HfFeB (space group P-62m) | PBEsol | lattice constant a: 6.165 Å | cell length c: 3.137 Å | density ρ: 11.83 g/cc | average nearest-neighbor distance: 2.303 Å
In3GaTe4, sheet, +1.5% biaxial strain in its plane | BLYP | IP: 5.01 eV
Pt10In2CS (space group Pmmm), at a pressure of 6 GPa | PBEsol | density of states within about 0.4 eV of the Fermi energy: 0.380 states/eV per atom
CrWN2 (space group P-3m1) | PBE (remark: doubtful) | density of states within about 0.4 eV of the Fermi energy: 0.575 states/eV per atom | total-energy difference E − E(ordered P63/mmc): 49.47 meV atom⁻¹
Th2SbN2 (space group I4/mmm), -1% biaxial strain in the (001) plane | r²SCAN+SOC | density of states within about 0.2 eV of the Fermi energy: 0.190 states/eV per atom | strain energy per atom: 2.806 meV atom⁻¹ | avg. in-plane stress (+ = tension): -2.013 GPa
LaLuAl2O6 (space group R32) | PBEsol (remark: without LO-TO splitting) | highest optical phonon frequency at Γ: 759 cm-1
Ta3Ru2 (space group P4/mmm), +1% biaxial strain in the (100) plane, other dimensions held | PBE | density of states within about 0.2 eV of the Fermi energy: 0.976 states/eV per atom
cubic perovskite lanthanum aluminium oxide, (001) biaxial strain, ε = +2.4% | PBEsol | min. optical phonon freq. at Γ (imag. as negative): 113.6 cm-1